{"formula": "Ru2IrCo2", "sg": "R3m", "case": "Co-site Au (next to 6 Co and 6 Ru), 12.5% Au", "xc": "DFT (PBEsol)", "mean density of states in a window of roughly ±0.4 eV centred on E_F [states/eV per atom]": 1.282, "spin polarization near the Fermi level [%]": -8.05, "net spin magnetisation per cell [μB]": 8.587, "maximum spin magnetic moment on a single atom [μB]": 1.288}
{"formula": "AlB2-type titanium diboride", "case": "Ti-site Ge, 1 in 8", "xc": "HSE06 hybrid DFT", "mean density of states in a window of roughly ±0.4 eV centred on E_F [states/eV per atom]": 0.177}
{"formula": "TaRu3Al2", "sg": "P4/mmm", "xc": "HSE12s", "mean density of states in a window of roughly ±0.4 eV centred on E_F [states/eV per atom]": 0.230}
{"formula": "ordered Zr0.5Ti1.5Ru", "sg": "P4/mmm", "case": "Ti-site W (13-fold site), 1 in 12", "xc": "SCAN", "mean density of states in a window of roughly ±0.4 eV centred on E_F [states/eV per atom]": 0.700}
{"formula": "Ba2Pd3Ga4Sn", "sg": "C222", "case": "neutral Ga vacancy (site 1 of 3), 30-atom cell", "xc": "r2SCAN+SOC", "mean density of states in a window of roughly ±0.4 eV centred on E_F [states/eV per atom]": 0.488}
{"formula": "V5Au", "sg": "Cmmm", "case": "neutral Au on the vanadium site (site 2 of 3), 24-atom cell", "xc": "HSE12s", "mean density of states in a window of roughly ±0.4 eV centred on E_F [states/eV per atom]": 0.727}
{"formula": "Ca2SnBi4", "sg": "I4/mmm", "case": "neutral Ca vacancy, 28-atom cell", "xc": "DFT (PBEsol)", "mean density of states in a window of roughly ±0.4 eV centred on E_F [states/eV per atom]": 0.498}
{"formula": "Y4SiSeS2", "sg": "P2/m", "xc": "optB88-vdW", "mean density of states in a window of roughly ±0.4 eV centred on E_F [states/eV per atom]": 0.339}